Simulation summary

r2SCAN+rVV10 run on Y₆BiSb₃Te₂ [#12] finished: ε1 at 633 nm = 9.1, imaginary part of the dielectric constant at a wavelength of 633 nm = 6.4
DFT-r2SCAN run on FeNiRh2 [I-4m2] finished: ε1 at 633 nm = -16, imaginary part of the dielectric constant at a wavelength of 633 nm = 41
DFT-r2SCAN run on Sc3Ru3SiSb2 [P-62m] finished: ε1 at 633 nm = 8.3, imaginary part of the dielectric constant at a wavelength of 633 nm = 20
r2SCAN+U run on hollandite RbCr₄O₈ finished: ε1 at 633 nm = 2.3, imaginary part of the dielectric constant at a wavelength of 633 nm = 1.1
DFT-r2SCAN run on intermetallic Nb₃V₄Sn₂ [#164] finished: ε1 at 633 nm = 16, imaginary part of the dielectric constant at a wavelength of 633 nm = 27
DFT-r2SCAN run on Au8InGe2 [C2/m] finished: ε1 at 633 nm = -17, imaginary part of the dielectric constant at a wavelength of 633 nm = 22
DFT-r2SCAN run on thorium iridium silicide (ThIrSi₃) [#107] finished: ε1 at 633 nm = 10, imaginary part of the dielectric constant at a wavelength of 633 nm = 22
DFT-r2SCAN run on intermetallic LaPtCuSn₂ [#119] finished: ε1 at 633 nm = 1.6, imaginary part of the dielectric constant at a wavelength of 633 nm = 15